DFT results

Cs2PdI4 in I4/mmm by DFT-r2SCAN → density 4.01 g/cm³, energy above competing phases -6 meV/atom, cohesive energy 2.65 eV/atom
HgAu2S2 in P21 by r2SCAN+rVV10 → density 9.78 g/cm³, energy above competing phases 16 meV/atom, cohesive energy 3.03 eV/atom